DFT results

DFT (r2SCAN) run on Ca₄Ti₄O₁₁ (P1, triclinic), (100) face, terminated by 2 O over O and, on the other side, terminated by O over O and O finished: mean surface energy = 1.13 J/m², mean tensile surface stress averaged over directions = 1.2 N/m
DFT (r2SCAN) run on LaMg2Ni9 (R-3m), (10-11) surface, ending in La over Ni and, on the other side, ending in Ni over Mg finished: mean surface energy = 1.76 J/m², mean tensile surface stress averaged over directions = 1.8 N/m
DFT (r2SCAN) run on Nb2W3Mo2 (R-3m), (0001) surface, ending in Mo over W and, on the other side, ending in Nb over W finished: mean surface energy = 3.45 J/m², mean tensile surface stress averaged over directions = 2.8 N/m
DFT (r2SCAN) run on Sc₃C (R3̄m, rhombohedral), (101̄1) face, terminated by Sc over Sc and C and, on the other side, terminated by Sc over C finished: mean surface energy = 1.42 J/m², mean tensile surface stress averaged over directions = 0.9 N/m
r²SCAN+rVV10 run on Cu₂ZnGeTe₄ (I4̄, tetragonal), (101) face, terminated by a half-occupied layer of Cu over Te and Zn and, on the other side, terminated by a half-occupied layer of Cu over Te, Cu, Te and Ge finished: mean surface energy = 0.58 J/m², mean tensile surface stress averaged over directions = 0.0 N/m
DFT (r2SCAN) run on SrRu2SiP (I4mm), (103) surface, ending in Ru over P and, on the other side, ending in Ru over Si finished: mean surface energy = 1.37 J/m², mean tensile surface stress averaged over directions = 1.2 N/m
DFT (r2SCAN) run on BaCu₅AgP₂ (P4/mmm, tetragonal), (101) face, terminated by P over Cu and, on the other side, terminated by Cu over Ag finished: mean surface energy = 0.91 J/m², mean tensile surface stress averaged over directions = 0.9 N/m
DFT (r2SCAN) run on MoSi2-type Zr2Pd (I4/mmm), (101) surface, ending in Zr over Zr and, on the other side, ending in Pd over Zr finished: mean surface energy = 1.98 J/m², mean tensile surface stress averaged over directions = 1.7 N/m
DFT (r2SCAN) run on Au₃SnSb₂ (I4/mmm, tetragonal), (101) face, terminated by a half-occupied layer of Sb over Au finished: mean surface energy = 0.68 J/m², mean tensile surface stress averaged over directions = 0.2 N/m
DFT (r2SCAN) run on NiGaGe (F4̄3m, cubic), (111) face, terminated by Ga over Ni and, on the other side, terminated by Ge over Ni finished: mean surface energy = 1.10 J/m², mean tensile surface stress averaged over directions = 1.0 N/m
DFT (r2SCAN) run on Na3NbS4 (Fdd2), (010) surface, ending in S over NaS3 and, on the other side, ending in S over S, S and Na finished: mean surface energy = 0.28 J/m², filled surface states above valence top = 0.28 eV, mean tensile surface stress averaged over directions = 0.3 N/m
r²SCAN+rVV10 run on MgCd2ZnSe4 (I-4), (001) surface, ending in half a plane of CdZn over 2 Se finished: mean surface energy = 0.89 J/m², filled surface states above valence top = 0.96 eV, mean tensile surface stress averaged over directions = 0.1 N/m
DFT (r2SCAN) run on Y₃Ag₃Ga₈ (Immm, orthorhombic), (011) face, terminated by a half-occupied layer of Ga over Ga and Y and, on the other side, terminated by a half-occupied layer of Ga over Ga and YAg finished: mean surface energy = 1.12 J/m², mean tensile surface stress averaged over directions = 1.7 N/m
r²SCAN+rVV10 run on Mg₂CdSe₃ (Cc, monoclinic), (101) face, terminated by Mg₂CdSe₃ over Mg₂CdSe₃ finished: mean surface energy = 0.58 J/m², mean tensile surface stress averaged over directions = 0.2 N/m
DFT (r2SCAN) run on Co3Ru (P-6m2), (10-11) surface, ending in Co over Co and Co and, on the other side, ending in Ru over Co finished: mean surface energy = 2.41 J/m², mean tensile surface stress averaged over directions = 1.9 N/m
DFT (r2SCAN) run on B2 ZrRu (Pm-3m), (111) surface, ending in Ru over Zr and, on the other side, ending in Zr over Ru finished: mean surface energy = 2.59 J/m², mean tensile surface stress averaged over directions = 2.5 N/m
DFT (r2SCAN) run on DyFe₂Ge₂ (I4/mmm, tetragonal), (101) face, terminated by Dy over Fe and, on the other side, terminated by Fe over Ge finished: mean surface energy = 1.67 J/m², mean tensile surface stress averaged over directions = -0.2 N/m
DFT (r2SCAN) run on Ba₂Cu₂CoO₂S₂ (I4/mmm, tetragonal), (101) face, terminated by S over Cu and, on the other side, terminated by CoO over S finished: mean surface energy = 0.75 J/m², empty surface states below conduction bottom = 0.36 eV, mean tensile surface stress averaged over directions = 1.1 N/m
DFT (r2SCAN) run on EuAl₃(BO₃)₄ (europium aluminum borate) (C2, monoclinic), (001) face, terminated by O over O and Al and, on the other side, terminated by O over O and B finished: mean surface energy = 0.90 J/m², mean tensile surface stress averaged over directions = 2.7 N/m
DFT (r2SCAN) run on SrAl₄ (I4/mmm, tetragonal), (001) face, terminated by Sr over Al and, on the other side, terminated by Al over 2 Al finished: mean surface energy = 1.12 J/m², mean tensile surface stress averaged over directions = 0.6 N/m
DFT (r2SCAN) run on Ba₆SrZr(BO₃)₆ (R3̄, rhombohedral), (022̄1) face, terminated by 2 O over B and, on the other side, terminated by B over O finished: mean surface energy = 0.92 J/m², filled surface states above valence top = 0.78 eV, empty surface states below conduction bottom = 0.55 eV, mean tensile surface stress averaged over directions = 0.3 N/m
DFT (r2SCAN) run on YRh2 (Fd-3m), (111) surface, ending in half a plane of Y over Rh and, on the other side, ending in half a plane of Y over 3 Rh finished: mean surface energy = 1.95 J/m², mean tensile surface stress averaged over directions = 1.9 N/m
r²SCAN+U run on BaFe4O7 (P63/m), (0001) surface, ending in Fe over 3 O and, on the other side, ending in BaO over Fe finished: mean surface energy = 1.07 J/m², empty surface states below conduction bottom = 0.71 eV, mean tensile surface stress averaged over directions = 0.8 N/m
DFT (r2SCAN) run on La₄MgIr (F4̄3m, cubic), (100) face, terminated by a half-occupied layer of Mg over La and, on the other side, terminated by a half-occupied layer of Mg over 2 Ir finished: mean surface energy = 0.92 J/m², mean tensile surface stress averaged over directions = 0.4 N/m
DFT (r2SCAN) run on ScCuGe (P6̄2m, hexagonal), (0001) face, terminated by Sc₃Ge over Cu₃Ge₂ and, on the other side, terminated by Cu₃Ge₂ over Sc₃Ge finished: mean surface energy = 1.97 J/m², mean tensile surface stress averaged over directions = 1.3 N/m
DFT (r2SCAN) run on FeGa5 (I4/mcm), (001) surface, ending in Ga over 2 Ga and, on the other side, ending in 2 Ga over Fe finished: mean surface energy = 1.01 J/m², mean tensile surface stress averaged over directions = 1.4 N/m
r²SCAN+rVV10 run on Cs₂Mo₃As₃ (P6̄m2, hexagonal), (101̄0) face, terminated by 2 Cs over As and, on the other side, terminated by Cs over As finished: mean surface energy = 0.46 J/m², mean tensile surface stress averaged over directions = 0.3 N/m
DFT (r2SCAN) run on NdCuIn (P-62m), (11-21) surface, ending in half a plane of CuIn over Nd and, on the other side, ending in half a plane of CuIn over 2 Cu finished: mean surface energy = 1.14 J/m², mean tensile surface stress averaged over directions = 0.9 N/m
DFT (r2SCAN) run on Cu₂ZrIn (Fm3̄m, cubic), (111) face, terminated by Zr over Cu and, on the other side, terminated by Cu over In finished: mean surface energy = 1.73 J/m², mean tensile surface stress averaged over directions = 1.7 N/m
DFT (r2SCAN) run on Ag₃AuF₁₂ (P1̄, triclinic), (010) face, terminated by a half-occupied layer of F over 2 F and F and, on the other side, terminated by a half-occupied layer of F over Ag₂F₂ (remark: The work function lies outside the usual range, so it may be wrong) finished: mean surface energy = 0.55 J/m², mean tensile surface stress averaged over directions = 0.2 N/m
DFT (r2SCAN) run on VFe₄AlSi₂ (R3̄m, rhombohedral), (101̄1) face, terminated by Al over Fe and, on the other side, terminated by Fe over Si, Fe and V finished: mean surface energy = 3.38 J/m², mean tensile surface stress averaged over directions = 2.6 N/m
DFT (r2SCAN) run on LuBiO₃ (C2/c, monoclinic), (111̄) face, terminated by O over BiO₂ and, on the other side, terminated by O over BiO finished: mean surface energy = 1.04 J/m², filled surface states above valence top = 0.65 eV, mean tensile surface stress averaged over directions = -0.4 N/m